According to hybrid DFT (HSE06), substitutional Ca on the Al site next to an Al monovacancy in corundum (aluminium oxide) (remark: Ca_Al–v_Al(+2) can rearrange into a lower defect; the host may rearrange around Ca_Al–v_Al(+2); Ca_Al–v_Al can rearrange into a lower defect; v_Al(+2) can rearrange into a lower defect; the host may rearrange around v_Al(+2); v_Al can rearrange into a lower defect) has an association energy (positive means attraction) for Ca_Al^{0} + V_Al^{2+} -> (Ca_Al–V_Al)^{2+} of 1.42 eV.
According to hybrid DFT (HSE06), substitutional In on the Hf site next to interstitial Li in m-hafnium dioxide (remark: some electrons of In_Hf–Li_i(-2) may be the host's own; some electrons of Li_i(-1) may be the host's own) has an association energy (positive means attraction) for In_Hf^{-} + Li_i^{-} -> (In_Hf–Li_i)^{2-} of 0.28 eV.
According to PBE0, an O monovacancy next to interstitial H in alpha-quartz germanium oxide (P3_121) (remark: the host may rearrange around H_i(-1)) has an association energy (positive means attraction) for V_O^{0} + H_i^{-} -> (V_O–H_i)^{-} of 0.48 eV.
At the DFT (r2SCAN) level, substitutional Mg on the Ga site next to substitutional Zn on the Ga site in monoclinic gallia (remark: the host may rearrange around Mg_Ga–Zn_Ga(+1)) shows an association energy (positive means attraction) for Mg_Ga^{0} + Zn_Ga^{+} -> (Mg_Ga–Zn_Ga)^{+} of 0.14 eV.
According to DFT (r2SCAN), substitutional Mg on the Si site next to interstitial K in α-quartz silicon dioxide (remark: the host may rearrange around Mg_Si–K_i(+1); Mg_Si–K_i(+1) may not be converged; the host may rearrange around Mg_Si(0)) has an association energy (positive means attraction) for Mg_Si^{0} + K_i^{+} -> (Mg_Si–K_i)^{+} of 1.53 eV.
According to DFT (r2SCAN), substitutional Ti on the Mg site next to an O monovacancy in rock-salt magnesia has an association energy (positive means attraction) for Ti_Mg^{2+} + V_O^{+} -> (Ti_Mg–V_O)^{3+} of -0.95 eV, an association energy (positive means attraction) for Ti_Mg^{+} + V_O^{+} -> (Ti_Mg–V_O)^{2+} of -0.12 eV, an association energy (positive means attraction) for Ti_Mg^{+} + V_O^{0} -> (Ti_Mg–V_O)^{+} of 0.33 eV and an association energy (positive means attraction) for Ti_Mg^{0} + V_O^{0} -> (Ti_Mg–V_O)^{0} of 0.72 eV.
According to hybrid DFT (HSE06), Be on Ga's site next to In on Ga's site in wurtzite GaN (P63mc) has an association energy (positive means attraction) for Fermi energy at the valence band edge of 0.09 eV, an association energy (positive means attraction) for Fermi energy at mid-gap of 0.07 eV, an association energy (positive means attraction) for Fermi energy at the conduction band edge of 0.07 eV and an association energy (positive means attraction) for neutral defects of 0.09 eV.
According to DFT (r2SCAN), substitutional B on the Si site next to substitutional Hf on the Si site in β-trisilicon tetranitride (P6_3/m) (remark: some electrons of B_Si–Hf_Si(-3) may be the host's own; some electrons of Hf_Si(-2) may be the host's own) has an association energy (positive means attraction) for B_Si^{-} + Hf_Si^{2-} -> (B_Si–Hf_Si)^{3-} of -0.44 eV.
According to hybrid DFT (HSE06), substitutional Y on the Zr site next to substitutional Y on the Zr site in monoclinic HfZrO4 (hafnium zirconate) (Pc) (alloy in an ordered configuration) has an association energy (positive means attraction) for Fermi energy at mid-gap of -0.17 eV, an association energy (positive means attraction) for Fermi energy at the conduction band edge of -0.17 eV and an association energy (positive means attraction) for neutral defects of 0.74 eV.
At the DFT (r2SCAN) level, substitutional O on the Se site next to substitutional Re on the W site in 2H-tungsten(IV) selenide (remark: the donor level of Re_W is probably too deep) shows an association energy (positive means attraction) for O_Se^{0} + Re_W^{+} -> (O_Se–Re_W)^{+} of -0.27 eV, an association energy (positive means attraction) for O_Se^{0} + Re_W^{0} -> (O_Se–Re_W)^{0} of -0.16 eV and an association energy (positive means attraction) for O_Se^{0} + Re_W^{-} -> (O_Se–Re_W)^{-} of -0.21 eV.
According to DFT (r2SCAN), N on O's site next to a vacancy of In in InGaZnO4 (P2/m) (an ordered alloy) (remark: N_O–v_In(+2) may not be converged; the host may rearrange around N_O(+2); the host may rearrange around v_In(0)) has an association energy (positive means attraction) for N_O^{2+} + V_In^{0} -> (N_O–V_In)^{2+} of 5.90 eV.
At the PBE0 level, Mg on Zr's site next to Sr on Zr's site in monoclinic ZrO2 (P21/c) (remark: the host may rearrange around Mg_Zr–Sr_Zr(0); the host may rearrange around Sr_Zr(0)) shows an association energy (positive means attraction) for Mg_Zr^{0} + Sr_Zr^{0} -> (Mg_Zr–Sr_Zr)^{0} of 0.92 eV.
At the hybrid DFT (HSE06) level, substitutional Li on the Zn site next to substitutional N on the Se site in sphalerite zinc(II) selenide shows an association energy (positive means attraction) for Fermi energy at mid-gap of -0.62 eV, an association energy (positive means attraction) for Fermi energy at the conduction band edge of -0.62 eV and an association energy (positive means attraction) for neutral defects of 0.38 eV.
At the hybrid DFT (HSE06) level, substitutional Mg on the B site next to substitutional O on the N site in zinc-blende boron nitride shows an association energy (positive means attraction) for Fermi energy at the valence band edge of 1.25 eV, an association energy (positive means attraction) for Fermi energy at mid-gap of 1.94 eV, an association energy (positive means attraction) for Fermi energy at the conduction band edge of 1.18 eV and an association energy (positive means attraction) for neutral defects of 6.75 eV.
At the hybrid DFT (HSE06) level, an aluminum–oxygen divacancy in rhombohedral perovskite lanthanum aluminum oxide (remark: the host may rearrange around v_Al–v_O(+1); the host may rearrange around v_Al(-1)) shows an association energy (positive means attraction) for V_Al^{-} + V_O^{2+} -> (V_Al–V_O)^{+} of 1.86 eV.
According to hybrid DFT (HSE06), N on O's site next to Si on Y's site in cubic Y2O3 (Ia-3) (remark: N_O–Si_Y(+5) has rearranged away from the named sites; N_O–Si_Y(+5) may not be converged) has an association energy (positive means attraction) for N_O^{4+} + Si_Y^{+} -> (N_O–Si_Y)^{5+} of 0.98 eV.